Task: estimate the r2SCAN+rVV10 result for WF6 on clean α-Al2O3(1-102) (molecular adsorption, coverage 0.82 nm⁻²) (remark: partly dissociated, with a bond stretched by over 18%; a bond of the surface opens).
Answer: shortest interfacial W-O bond, adsorbate W to substrate O 1.96 angstrom, shortest interfacial F-Al bond, adsorbate F to substrate Al 1.77 angstrom and largest change in d(W–F) from the free to the adsorbed molecule 0.375 angstrom